monoclinic B5MgO10Tl (space group #14); r2SCAN; energy of formation -2.4 eV/atom
rhombohedral C2ScW (space group #166); r2SCAN; energy of formation -0.5 eV/atom
trigonal Te7Zr2 (space group #162); r2SCAN+rVV10; energy of formation -0.6 eV/atom
monoclinic EuO48V16Zn7 (space group #12); r2SCAN; energy of formation -2.4 eV/atom
Rb3Pd9Ge4Si2 (space group Imma); r2SCAN; energy of formation -0.5 eV/atom
hexagonal Ni2SbSn (space group #187); r2SCAN; energy of formation -0.3 eV/atom
orthorhombic CuGe2 (space group #63); r2SCAN; energy of formation 0.2 eV/atom
La2MgSiO6 (space group R-3); r2SCAN+U; energy of formation -3.5 eV/atom
orthorhombic GeKO4Sc (space group #62); r2SCAN+rVV10; energy of formation -2.6 eV/atom
Fe2Si4O11 (space group P-1); r2SCAN+U+rVV10; energy of formation -2.6 eV/atom
rhombohedral Al31As31CdPo (space group #160); r2SCANh; energy of formation -0.6 eV/atom
Ti3Ni20B6 (space group Fm-3m); r2SCAN; energy of formation -0.4 eV/atom
hexagonal B2Pa (space group #191); r2SCAN; energy of formation -0.7 eV/atom
tolbachite (cupric chloride); HSE06+D3; energy of formation -0.7 eV/atom; vs experiment: formation enthalpy = -220.1 kJ/mol (298 K)
trigonal Cs3La6S5Sb3Te (space group #157); r2SCAN+rVV10; energy of formation -1.9 eV/atom
monoclinic DyP2Se6Tl (space group #4); r2SCAN+rVV10; energy of formation -0.8 eV/atom
hexagonal Au2CsLuSb2 (space group #194); r2SCAN; energy of formation -0.7 eV/atom
tetragonal HHf4Mg4N16Zr8 (space group #107); r2SCAN; energy of formation -1.7 eV/atom
monoclinic Ag24IPd11 (space group #8); r2SCAN; energy of formation 0.0 eV/atom
monoclinic BaB5C2N2H3 (space group #8); HSE06; energy of formation -0.6 eV/atom
hexagonal In7Ni14Te14W (space group #176); r2SCAN+rVV10; energy of formation -0.2 eV/atom
triclinic N4Ti5 (space group #2); r2SCAN; energy of formation -1.8 eV/atom
LaBiO3 (space group R-3m); r2SCAN; energy of formation -2.5 eV/atom
Ti3WO9 (space group C2); r2SCAN+U; energy of formation -2.9 eV/atom
Zr6C2N (space group C2/m); r2SCAN; energy of formation -0.9 eV/atom
orthorhombic MnPSc (space group #63); r2SCAN; energy of formation -1.1 eV/atom
tetragonal O14Ru3Ta4 (space group #136); r2SCAN; energy of formation -2.3 eV/atom
orthorhombic O7Si4Te (space group #36); r2SCAN; energy of formation -2.6 eV/atom
trigonal P3S6Tm6Y (space group #162); r2SCAN; energy of formation -2.2 eV/atom
x-C2S; r2SCAN; energy of formation -3.3 eV/atom; vs experiment: Ca2SiO4 (phase not stated): formation enthalpy = -2328.4 kJ/mol, or -3.4475 eV/atom (298 K)
tetragonal NiPd4Pt2 (space group #139); r2SCAN; energy of formation -0.1 eV/atom
tetragonal IrTi; r2SCAN; energy of formation -0.9 eV/atom